{"compound": "Ca2FeO3Br", "space_group": "P4/nmm, tetragonal", "method": "r2SCAN+D3(BJ)", "remark": "not the ground state; doubtful: differences from other cells or methods may come from unequal k-meshes, smearings or other settings", "spin polarisation near the Fermi level [%]": -54.83}
{"compound": "LaYCo2", "space_group": "Amm2, orthorhombic", "system": "(010) facet, 4.0 Å thin film", "method": "optB86b-vdW", "spin polarisation near the Fermi level [%]": -41.40, "largest spin moment on one atom [μB]": 1.125}
{"compound": "Y2Co3Ge", "space_group": "R-3m, rhombohedral", "system": "neutral yttrium vacancy defect, 24-atom supercell", "method": "HSE", "spin polarisation near the Fermi level [%]": -5.37, "net spin moment of the cell [μB]": 13.72, "largest spin moment on one atom [μB]": 1.877}
{"compound": "Cu3Nb2O8", "space_group": "P-1", "system": "Ce substituting for Nb, 1 in 4", "method": "GGA-PBEsol", "remark": "not the ground state; doubtful", "spin polarisation near the Fermi level [%]": -4.81, "net spin moment of the cell [μB]": 2.618}
{"compound": "Co2Pt", "system": "slab cut parallel to the (001) plane, ~11 Å thick", "method": "LDA", "remark": "doubtful", "spin polarisation near the Fermi level [%]": -59.71}
{"compound": "MoVSn2S8", "space_group": "P3m1, trigonal", "method": "LDA", "remark": "doubtful: the average over energy may be far from the value at the Fermi level itself, and can even change the other way", "spin polarisation near the Fermi level [%]": -12.10}
{"compound": "RuIr2Co", "space_group": "I4/mmm, tetragonal", "system": "(100) facet, 7.5 Å thin film", "method": "GGA-PBEsol", "remark": "doubtful: the cells may be in different spin or electronic states, so their differences needn't come from the stated change", "spin polarisation near the Fermi level [%]": -7.15, "largest spin moment on one atom [μB]": 1.471}
{"compound": "rhombohedral LaNiO3", "system": "sodium incorporated on the lanthanum sublattice, 1/8 substitution", "method": "HSE", "spin polarisation near the Fermi level [%]": 99.99}
{"compound": "FeRh5Ga4", "space_group": "P4/mmm", "system": "(110) surface, 4.2 Å film", "method": "HSEsol", "remark": "doubtful", "spin polarisation near the Fermi level [%]": -24.89}
{"compound": "MgVF6", "space_group": "R-3, rhombohedral", "system": "sulfur incorporated on the fluorine sublattice, 1/24 substitution", "method": "SOGGA", "spin polarisation near the Fermi level [%]": 91.98, "net spin moment of the cell [μB]": 3, "largest spin moment on one atom [μB]": 0.968}
{"compound": "V8AlGe2", "space_group": "C2/m, monoclinic", "system": "(001) facet, 11.2 Å thin film", "method": "GGA-PBEsol", "spin polarisation near the Fermi level [%]": -0.08, "largest spin moment on one atom [μB]": 1.401}
{"compound": "LaMnFeSi2", "space_group": "I-4m2, tetragonal", "method": "r²SCAN", "spin polarisation near the Fermi level [%]": -33.10, "largest spin moment on one atom [μB]": 3.437}
{"compound": "Y2CoNi3Si4", "space_group": "P-4m2", "method": "optPBE-vdW", "spin polarisation near the Fermi level [%]": 0.60, "largest spin moment on one atom [μB]": 0.408}
{"compound": "NiPt", "system": "slab cut parallel to the (001) plane, ~8 Å thick, outermost Ni replaced by Ru", "method": "r²SCAN", "spin polarisation near the Fermi level [%]": -44.19, "largest spin moment on one atom [μB]": 1.987}
{"compound": "MgFe6P4", "space_group": "P-6m2, hexagonal", "system": "neutral oxygen in an interstitial position, 33-atom supercell", "method": "GGA-PBEsol", "spin polarisation near the Fermi level [%]": -1.95, "largest spin moment on one atom [μB]": 0.127}
{"compound": "Ti5RhCo4", "space_group": "P4/mmm, tetragonal", "system": "(110) facet, 8.3 Å thin film", "method": "GGA-PBEsol", "spin polarisation near the Fermi level [%]": 2.61}
{"compound": "LaVOSe2", "space_group": "C2/m, monoclinic", "method": "r²SCAN", "spin polarisation near the Fermi level [%]": 86.94, "largest spin moment on one atom [μB]": 1.940}
{"compound": "ζ′-Au5Sn", "system": "cobalt incorporated on the tin sublattice, 1/4 substitution", "method": "rev-vdW-DF2", "spin polarisation near the Fermi level [%]": -25.67, "net spin moment of the cell [μB]": 1.985, "largest spin moment on one atom [μB]": 1.856}
{"compound": "vanadium(III) fluoride", "space_group": "Pm-3m, cubic", "system": "neutral fluorine vacancy defect, 32-atom supercell", "method": "r²SCAN", "spin polarisation near the Fermi level [%]": 100, "net spin moment of the cell [μB]": 17, "largest spin moment on one atom [μB]": 1.789}
{"compound": "CoNi2Al2", "system": "slab cut parallel to the (10-11) plane, thickness: approx. 9 Å, indexing: ordered cell, substitution: In for outermost Al", "method": "HSE12s", "remark": "doubtful", "spin polarisation near the Fermi level [%]": 4.13, "largest spin moment on one atom [μB]": 1.849}
{"compound": "Ag2Cr2TiSe6", "space_group": "P-31m", "method": "GGA-PBEsol", "remark": "doubtful: differences from other cells or methods may come from unequal k-meshes, smearings or other settings", "spin polarisation near the Fermi level [%]": 17.12}
{"compound": "CaRuFeSi2", "space_group": "I-4m2, tetragonal", "system": "neutral ruthenium vacancy defect, 25-atom supercell", "method": "HISS", "spin polarisation near the Fermi level [%]": 18.81, "net spin moment of the cell [μB]": 13.05, "largest spin moment on one atom [μB]": 2.859}
{"compound": "TiBr2I", "space_group": "Ama2, orthorhombic", "method": "optPBE-vdW", "remark": "doubtful", "spin polarisation near the Fermi level [%]": 21.06}
{"compound": "Li3SmBi2", "space_group": "P-3m1, trigonal", "method": "GGA-PBEsol", "spin polarisation near the Fermi level [%]": 86.34, "largest spin moment on one atom [μB]": 5.571}
{"compound": "SrMnSb2", "space_group": "P4/nmm, tetragonal", "method": "GGA-PBEsol", "remark": "not the ground state; doubtful", "spin polarisation near the Fermi level [%]": -11.95}
{"compound": "Fe3Co2Ni7", "space_group": "C2, monoclinic", "system": "(001) facet, 12.1 Å thin film", "method": "BEEF-vdW", "remark": "doubtful", "spin polarisation near the Fermi level [%]": -67.08}
{"compound": "FePt2Ni", "space_group": "I-4m2, tetragonal", "system": "(100) facet, 3.7 Å thin film", "method": "LDA", "remark": "doubtful", "spin polarisation near the Fermi level [%]": -47.51}
{"compound": "Mn2Ga2Se5", "space_group": "P-3m1, trigonal", "system": "nanosheet, 1-layer slab", "method": "r2SCAN+rVV10", "remark": "not the ground state; doubtful", "spin polarisation near the Fermi level [%]": 72.37}
{"compound": "EuCuGa3", "space_group": "I4mm, tetragonal", "system": "(100) facet, 4.2 Å thin film", "method": "HISS", "remark": "not the ground state", "spin polarisation near the Fermi level [%]": -27.25, "largest spin moment on one atom [μB]": 7.030}
{"compound": "TiFe2Al5", "space_group": "I4/mmm, tetragonal", "system": "(100) facet, 3.9 Å thin film", "method": "HSE", "spin polarisation near the Fermi level [%]": 11.43, "largest spin moment on one atom [μB]": 2.867}
{"compound": "TmFe2Si2", "space_group": "I4/mmm, tetragonal", "system": "(100) facet, 3.9 Å thin film", "method": "r²SCAN", "spin polarisation near the Fermi level [%]": -52.18, "largest spin moment on one atom [μB]": 2.402}
{"compound": "ThCr2Si2-type LaCo2P2", "system": "nickel incorporated on the cobalt sublattice, doped with 25% nickel", "method": "r2SCAN+rVV10", "remark": "doubtful: the average over energy may be far from the value at the Fermi level itself, and can even change the other way", "spin polarisation near the Fermi level [%]": 11.05}